DFT results

Q: What does DFT-HSE06 give for ordered CuIn₀.₅Ga₀.₅W₂O₈ (#5)?
A: The average distance from In to its 6 nearest neighbors is 2.143 Å and the average distance from Ga to its 6 nearest neighbors is 2.015 Å.

Q: What does DFT-r2SCAN give for In₃Se₂S₂ (#12)?
A: The average distance from In to its 6 nearest neighbors is 2.752 Å.

Task: estimate the r²SCAN+rVV10 result for ordered YAl₀.₅In₀.₅I₄ (#2).
Answer: average distance from In to its 6 nearest neighbors 3.360 Å

Q: What does DFT-r2SCAN give for Sc₃Tl₂InTe₆ (#12)?
A: The average distance from In to its 6 nearest neighbors is 3.409 Å and the average distance from Tl to its 6 nearest neighbors is 3.426 Å.